{"compound": "regular In–O bond near the interface between amorphous InGaZn4O7 and amorphous HfO2 on top of it", "system": "0.7 Å into the amorphous InGaZn4O7 from interface 2, total charge 0, reaction: among the atoms of In-O + HF, a step that breaks Ga-F, Zn-O, Zn-O, Zn-O, O-Hf, Hf-O, Hf-O and O-H and forms Zn-F, Zn-O, Zn-O, O-Hf, O-Hf, Hf-O, Hf-O and O-H", "method": "r2SCAN", "remark": "one path at one site in one model; an end point may not be fully relaxed; may include a change elsewhere in the stack; not checked against measurements", "energy of the initial state with respect to the neutral site plus free HF [eV]": -1.01, "FS energy referenced to the separated reactants, neutral site and gas-phase HF [eV]": -0.84}
{"compound": "Hf0.5Zr0.5O2 in the polar orthorhombic Pca2_1 structure with Al replacing 6.25% and Ce replacing 3.12% of the cations, charge-balanced by vacancies on 1.56% of the O sites", "system": "stress-free, one quasi-random Zr15Hf14Al2CeO63 cell, uniform polarization reversal with oxygen crossing the cation planes, through Pbcm", "method": "HSE06 on r²SCAN+rVV10 geometries", "computed electronic band gap (at the transition state) [eV]": 3.49}
{"compound": "amorphous oxide with a metal composition of In:Ga:Zn = 10:1:1", "system": "O atom (bonded to 4 In; to 3 In without the defect; 3.42 Å from the defect) at an O vacancy holding one H (charge -1; as H on metal; the missing O was bonded to 2 In and 1 Ga; nearest metals Ga at 2.0 Å, In at 2.7 Å, In at 3.0 Å, In at 3.1 Å and In at 3.4 Å)", "method": "r2SCAN", "remark": "such values missed their lab check; a learned potential made the glass; it may ionize in a larger cell; metals trap two of the electrons, and in HSE06 such forms are almost never as stable as charge +1; includes a lasting rearrangement of the glass", "¹⁷O quadrupolar coupling constant C_Q [MHz]": 2.53, "quadrupolar asymmetry": 0.52}
{"compound": "Pca21-phase HfO2 with yttrium on 6.25% of its cation sites, 1.56% of its O sites vacant to compensate and a further 1.56% vacant without compensation", "system": "stress-free, one quasi-random Hf30Y2O62 cell", "method": "LDA", "remark": "not checked against measurements", "computed electronic band gap (counting any defect levels) [eV]": 1.28}